Computed values

With SevenNet-0 (machine-learned potential), we obtain for tetragonal MgTaPd6 in #123 a cell volume per atom of 15.7 Å³/atom.
With DFT-r2SCAN, we obtain for orthorhombic MnRhNiZn in #47 a net magnetization of 1.14 μ_B/atom.
Calculations on tetragonal NbCo2Ag in #123 (ordering with P4/mmm symmetry, 67% of pairs unlike) with PET-OMat-S (machine-learned potential) yield an energy relative to the Fm-3m ordering of 11.28 meV per atom.
With DFT-HSE06, we obtain for monoclinic Ge4SeTe3 in #6 (under an applied pressure of 2 GPa) a lattice constant a of 4.218 angstrom, a unit-cell parameter b of 8.151 angstrom, a c-axis lattice parameter of 5.887 angstrom, a ρ of 6.179 g/cm3, a mean NN distance of 2.701 angstrom and a shortest Ge–X distance (X in the first shell) of 2.593 angstrom.
Calculations on monoclinic Zr4NiSi4 in #12 with PET-OMat-S (machine-learned potential) yield a Hill-averaged shear modulus G_H of 92.88 GPa, a Hill-averaged Young's modulus of 228.1 GPa, a ν (Hill average) of 0.228, a speed of sound (longitudinal, polycrystalline) of 6.697 km s⁻¹, a shear sound speed (polycrystalline) of 3.976 km s⁻¹ and a Θ_D (elastic) of 511.5 K.
With SevenNet-0 (machine-learned potential), we obtain for tetragonal Ag2TcFCl5 in #107 (remark: doubtful: it relaxed to a cell whose proportions differ from the given one's by over 8%; without LO-TO splitting) a highest optical phonon frequency at Γ of 485 cm-1.
With r2SCAN+D3(BJ), we obtain for C7H6Cl4N2O2 in Cc (at 4 GPa) a calculated band gap of 2.89 eV.
With DFT-PBEsol, we obtain for orthorhombic AgAsF4 in #31 a formation energy from the elements of -1.59 eV per atom.